{"compound": "tetragonal La-Zn-In compound La₂ZnIn", "space_group": "P4/mmm, no. 123", "system": "neutral antisite In on the Zn sublattice (In_Zn), 32-atom cell, from the pure elements", "method": "r2SCAN+D3(BJ)", "defect formation energy [eV]": -0.5}
{"compound": "rhombohedral Co-Ni-Cu compound Co₄NiCu₃", "space_group": "R3̄m, no. 166", "system": "neutral Cu-site vacancy (V_Cu), 32-atom cell, from the pure elements", "method": "PBEsol", "defect formation energy [eV]": 1.5}
{"compound": "orthorhombic ordered Si₀.₅Ge₀.₁Sn₀.₄", "space_group": "Imm2, no. 44", "system": "neutral antisite Sn on the Si sublattice (Sn_Si) (site 5 of 5), 30-atom cell, from the pure elements", "method": "r2SCAN+SOC", "remark": "doubtful: it includes the strain energy of another functional's geometry", "defect formation energy [eV]": 0.0}
{"compound": "hexagonal rubidium scandium telluride (RbScTe₂)", "space_group": "P6₃/mmc, no. 194", "system": "neutral native Rb interstitial (Rbᵢ), 32-atom cell, from the pure elements", "method": "PBEsol", "defect formation energy [eV]": 1.3}
{"compound": "tetragonal Zr-Pd-Ga compound ZrPd₆Ga", "space_group": "P4/mmm, no. 123", "system": "neutral antisite Pd on the Ga sublattice (Pd_Ga), 32-atom cell, from the pure elements", "method": "HSE06", "remark": "doubtful: it includes the strain energy of another functional's geometry", "defect formation energy [eV]": 2.6}
{"compound": "hexagonal Ir-Co-Ni compound IrCo₆Ni", "space_group": "P6̄m2, no. 187", "system": "neutral H interstitial defect (Hᵢ), 24-atom cell, from the pure elements", "method": "HSE06", "remark": "doubtful: it includes the strain energy of another functional's geometry", "defect formation energy [eV]": -0.9}
{"compound": "monoclinic rubidium thallium sulfide (RbTlS₅)", "space_group": "Cm, no. 8", "system": "neutral S-site vacancy (V_S) (site 1 of 3), 28-atom cell, from the pure elements", "method": "r2SCAN+D3(BJ)-ATM", "defect formation energy [eV]": 0.5}
{"compound": "tetragonal CuSO₄", "space_group": "P4̄2c, no. 112", "system": "neutral Ar interstitial defect (Arᵢ), 24-atom cell, from the pure elements", "method": "PBEsol", "defect formation energy [eV]": 1.7}
{"compound": "orthorhombic Bi₃AgO₄Br₂", "space_group": "Amm2, no. 38", "system": "neutral Br-site vacancy (V_Br) (20-fold site), 30-atom cell, from the pure elements", "method": "r2SCAN+D3(BJ)", "defect formation energy [eV]": 3.6}
{"compound": "monoclinic ordered InP₀.₆₂₅Sb₀.₃₇₅", "space_group": "Pm, no. 6", "system": "neutral antisite Sb on the In sublattice (Sb_In) (site 6 of 8), 32-atom cell, from the pure elements", "method": "PBEsol", "defect formation energy [eV]": 1.5}
{"compound": "tetragonal Ta-W-Mo compound TaW₂Mo₅", "space_group": "I4/mmm, no. 139", "system": "neutral antisite W on the Ta sublattice (W_Ta), 32-atom cell, from the pure elements", "method": "HSE06", "remark": "doubtful: it includes the strain energy of another functional's geometry", "defect formation energy [eV]": 0.6}
{"compound": "RhAg7", "space_group": "Fm-3m", "system": "neutral Ag vacancy (next to 12 Ag), 32-atom cell, Ag-rich", "method": "LDA", "remark": "doubtful: it includes the strain energy of another functional's geometry", "defect formation energy [eV]": 1.4}
{"compound": "YbCu4Cd", "space_group": "F-43m", "system": "neutral Yb-on-Cd antisite, 24-atom cell, from the pure elements", "method": "PBEsol", "defect formation energy [eV]": 0.3}
{"compound": "orthorhombic hafnium platinum aluminum antimonide (Hf₂Pt₂AlSb)", "space_group": "Fdd2, no. 43", "system": "neutral antisite Hf on the Pt sublattice (Hf_Pt), 24-atom cell, from the pure elements", "method": "r2SCAN", "defect formation energy [eV]": 7.1}
{"compound": "orthorhombic Ti-Nb-Co compound Ti₂NbCo₃", "space_group": "Imma, no. 74", "system": "neutral antisite Ti on the Nb sublattice (Ti_Nb), 24-atom cell, from the pure elements", "method": "LDA", "remark": "doubtful: it includes the strain energy of another functional's geometry", "defect formation energy [eV]": -0.3}
{"compound": "hexagonal Au-Ag-In compound Au₃Ag₂In", "space_group": "P6̄m2, no. 187", "system": "neutral antisite In on the Ag sublattice (In_Ag), 24-atom cell, from the pure elements", "method": "HSE06", "remark": "doubtful: it includes the strain energy of another functional's geometry", "defect formation energy [eV]": -0.2}
{"compound": "ZrGaAl", "space_group": "Pnma", "system": "neutral Zr-on-Ga antisite, 24-atom cell, from the pure elements", "method": "SevenNet-l3i5 (machine-learned potential)", "defect formation energy [eV]": 2.2}
{"compound": "monoclinic Mo₃TaSe₇Te", "space_group": "Cm, no. 8", "system": "neutral Se-site vacancy (V_Se) (site 3 of 7), 24-atom cell, from the pure elements", "method": "rev-vdW-DF2", "remark": "doubtful: it includes the strain energy of another functional's geometry", "defect formation energy [eV]": 2.9}
{"compound": "monoclinic Ga₂In₄PAs₅", "space_group": "C2, no. 5", "system": "neutral In-site vacancy (V_In) (next to 4 As), 36-atom cell, from the pure elements", "method": "PET-OMAD-S (machine-learned potential)", "defect formation energy [eV]": 2.9}
{"compound": "Ti2Pd2InGa", "space_group": "P-6m2", "system": "neutral Ga vacancy, 36-atom cell, from the pure elements", "method": "optB86b-vdW", "remark": "doubtful: it includes the strain energy of another functional's geometry", "defect formation energy [eV]": 1.1}
{"compound": "RbMnAs", "space_group": "P4/nmm", "system": "neutral As vacancy, 24-atom cell, from the pure elements", "method": "LDA", "remark": "doubtful: it includes the strain energy of another functional's geometry", "defect formation energy [eV]": 3.4}
{"compound": "tetragonal scandium zirconium aluminum carbide (Sc₂ZrAlC)", "space_group": "P4/mmm, no. 123", "system": "neutral Sc-site vacancy (V_Sc), 30-atom cell, from the pure elements", "method": "MACE-MPA-0 (machine-learned potential)", "defect formation energy [eV]": 3.2}
{"compound": "rhombohedral ordered In₀.₃₇₅Al₀.₆₂₅P", "space_group": "R3m, no. 160", "system": "neutral native Al interstitial (Alᵢ), 48-atom cell, from the pure elements", "method": "r2SCAN", "defect formation energy [eV]": 3.6}
{"compound": "monoclinic magnesium zirconium tantalum oxide (MgZrTa₂O₈)", "space_group": "P2, no. 3", "system": "neutral O-site vacancy (V_O) (site 1 of 4), 24-atom cell, from the pure elements", "method": "r2SCAN", "defect formation energy [eV]": 7.0}
{"compound": "Cu6MnWSe8", "space_group": "P-4m2", "system": "neutral Se interstitial, 32-atom cell, from the pure elements", "method": "vdW-DF2", "remark": "doubtful: it includes the strain energy of another functional's geometry", "defect formation energy [eV]": 2.2}
{"compound": "monoclinic ordered InGaS₂.₅Se₀.₅", "space_group": "C2, no. 5", "system": "neutral S-site vacancy (V_S) (site 2 of 3), 30-atom cell, from the pure elements", "method": "r2SCAN", "defect formation energy [eV]": 3.0}
{"compound": "Y2Ir4Ge3Si", "space_group": "P-4m2", "system": "neutral Ir vacancy (site 3 of 3), 30-atom cell, from the pure elements", "method": "LDA", "remark": "doubtful: it includes the strain energy of another functional's geometry", "defect formation energy [eV]": 1.6}
{"compound": "orthorhombic strontium zinc germanide (Sr₄Zn₃Ge)", "space_group": "Pmm2, no. 25", "system": "neutral native Zn interstitial (Znᵢ), 32-atom cell, from the pure elements", "method": "vdW-DF", "remark": "doubtful: it includes the strain energy of another functional's geometry", "defect formation energy [eV]": 0.7}
{"compound": "rhombohedral zirconium niobium nitride (ZrNb₂N₃)", "space_group": "R32, no. 155", "system": "neutral C interstitial defect (Cᵢ), 48-atom cell, from the pure elements", "method": "r2SCAN", "defect formation energy [eV]": 4.6}
{"compound": "hexagonal La-Ir-Al compound LaIr₂Al₃", "space_group": "P6/mmm, no. 191", "system": "neutral antisite Al on the Ir sublattice (Al_Ir), 36-atom cell, from the pure elements", "method": "HSE06", "remark": "doubtful: it includes the strain energy of another functional's geometry", "defect formation energy [eV]": 1.6}
{"compound": "Ca2Pt3CuAl4", "space_group": "P-4m2", "system": "neutral Ca-on-Pt antisite (4-fold site), 30-atom cell, from the pure elements", "method": "r2SCAN+SOC", "remark": "doubtful: it includes the strain energy of another functional's geometry", "defect formation energy [eV]": 3.7}
{"compound": "Y3ZnGa2", "space_group": "P-3m1", "system": "neutral Y vacancy (next to 7 Ga and 1 Zn), 36-atom cell, from the pure elements", "method": "PBEsol", "defect formation energy [eV]": 1.9}